First-principles data

| compound | symmetry | case | theory | remark | result |
|---|---|---|---|---|---|
| 4H-carborundum | - | Mg–F defect pair (Mg$_\text{Si}$–F$_\text{i}$), Si_h site, net magnetic moment 1 μB when the charge is -2 and 0 μB when it is -3 | hybrid DFT (HSE06) | one charge is never the lowest (negative U); the pair isn't bound at some charges; such energies were too low in their lab check | classical (Franck-Condon) emission energy for radiative electron capture at charge -2 0.29 eV; vertical optical transition energy for electron ionization at q = -3 1.61 eV; vertical emission energy for radiative capture of a hole by the defect in charge state -3 1.53 eV; vertical absorption energy for exciting a valence band electron to the defect at charge -2 2.85 eV |
| beta-Si3N4 | P63/m | vacancy of N next to interstitial H, on the N site with 3 Si neighbours at a mean 1.74 Å, net spin 0 μB at charge 0 and 1 μB at charge -1, in a metastable form at charge 0 | DFT (r2SCAN) | one charge is never the lowest (negative U); such energies were too low in their lab check | classical (Franck-Condon) emission energy for radiative electron capture at charge 0 0.42 eV; vertical optical transition energy for electron ionization at q = -1 3.21 eV; vertical emission energy for radiative capture of a hole by the defect in charge state -1 1.78 eV; vertical absorption energy for exciting a valence band electron to the defect at charge 0 4.57 eV |
| orthorhombic hafnium(IV) oxide | Pca2$_1$ | N incorporated on the O sublattice (NO), O site with Hf coordination number 3 and average bond distance 2.10 Å, supercell moment 1 μB for charge 0, 0 μB for charge -1, metastable atomic arrangement for charge -1 | DFT (r2SCAN) | such energies were too low in their lab check | classical (Franck-Condon) emission energy for radiative electron capture at charge 0 2.21 eV; vertical optical transition energy for electron ionization at q = -1 4.44 eV; vertical emission energy for radiative capture of a hole by the defect in charge state -1 0.50 eV; vertical absorption energy for exciting a valence band electron to the defect at charge 0 2.73 eV |
| cubic boron nitride | F$\bar{4}$3m | Co incorporated on the B sublattice (CoB), total magnetization (μB): 2 for q = 0, 3 for q = -1 | hybrid DFT (HSE06) | such energies were too low in their lab check | classical (Franck-Condon) emission energy for radiative electron capture at charge 0 3.11 eV; vertical optical transition energy for electron ionization at q = -1 4.17 eV; vertical emission energy for radiative capture of a hole by the defect in charge state -1 1.62 eV; vertical absorption energy for exciting a valence band electron to the defect at charge 0 2.68 eV |
| quartz (silicon(IV) oxide) | P3$_2$21 | P–Sn defect pair (PSi–SnSi), total magnetization (μB): 0 for q = +1, 1 for q = 0 | hybrid DFT (HSE06) | such energies were too low in their lab check | classical (Franck-Condon) emission energy for radiative electron capture at charge +1 1.23 eV; vertical optical transition energy for electron ionization at q = 0 5.03 eV; vertical emission energy for radiative capture of a hole by the defect in charge state 0 2.79 eV; vertical absorption energy for exciting a valence band electron to the defect at charge +1 6.59 eV |
| baddeleyite (zirconium(IV) oxide) | - | Tc incorporated on the Zr sublattice (TcZr), total magnetization (μB): 1 for q = +2, 2 for q = +1 | hybrid DFT (HSE06) | such energies were too low in their lab check | classical (Franck-Condon) emission energy for radiative electron capture at charge +2 3.06 eV; vertical optical transition energy for electron ionization at q = +1 5.03 eV |
| ordered Hf$_{0.5}$Zr$_{0.5}$O$_2$ | Pc | vacancy–vacancy defect pair (VO–VO), O sites coordinated by 2 Hf + 1 Zr (mean bond 2.11 Å) and by 2 Hf + 2 Zr (mean bond 2.19 Å), magnetic moment 1 μB for q = +3 and 0 μB for q = +2, q = +3 in its metastable geometry | DD-r²SCAN | one charge is never the lowest (negative U); the pair isn't bound at some charges; the host also self-traps holes; such values missed their lab check | vertical emission energy for radiative capture of a hole by the defect in charge state +2 2.96 eV; vertical absorption energy for exciting a valence band electron to the defect at charge +3 4.97 eV |
| rutile TiO2 | P42/mnm | Ru on Ti's site, net spin 1 μB at charge -1 and 0 μB at charge -2 | DD-r²SCAN | depends on the cell's size; the host also self-traps holes; such values missed their lab check | vertical emission energy for radiative capture of a hole by the defect in charge state -2 2.27 eV; vertical absorption energy for exciting a valence band electron to the defect at charge -1 3.28 eV |
| alpha-calcium difluoride | - | O incorporated on the F sublattice (OF), total magnetization (μB): 1 for q = +2, 0 for q = +1 | hybrid DFT (HSE06) | such energies were too low in their lab check | classical (Franck-Condon) emission energy for radiative electron capture at charge +2 5.97 eV; vertical absorption energy for exciting a valence band electron to the defect at charge +2 3.47 eV |
| InGaZnO4 | P2/m | Li on Zn's site next to interstitial F, with its cations ordered, net spin 2 μB at charge 0 and 1 μB at charge -1 | hybrid DFT (HSE06) | the same atoms are lower as another defect; such energies were too low in their lab check | classical (Franck-Condon) emission energy for radiative electron capture at charge 0 0.68 eV; vertical absorption energy for exciting a valence band electron to the defect at charge 0 2.34 eV |
| gallium mononitride | - | Be–Zn defect pair (BeGa–ZnGa), total magnetization (μB): 1 for q = -1, 0 for q = -2 | DD-r²SCAN | the pair isn't bound at some charges; such values missed their lab check | classical (Franck-Condon) emission energy for radiative electron capture at charge -1 1.52 eV; vertical optical transition energy for electron ionization at q = -2 2.89 eV; vertical emission energy for radiative capture of a hole by the defect in charge state -2 0.80 eV; vertical absorption energy for exciting a valence band electron to the defect at charge -1 2.17 eV |
| rhombohedral LaAlO3 | R-3c | Ni on Al's site, net spin 0 μB at charge +1 and 1 μB at charge 0 | DFT (r2SCAN) | such energies were too low in their lab check | classical (Franck-Condon) emission energy for radiative electron capture at charge +1 2.28 eV; vertical optical transition energy for electron ionization at q = 0 4.25 eV; vertical emission energy for radiative capture of a hole by the defect in charge state 0 0.14 eV; vertical absorption energy for exciting a valence band electron to the defect at charge +1 2.11 eV |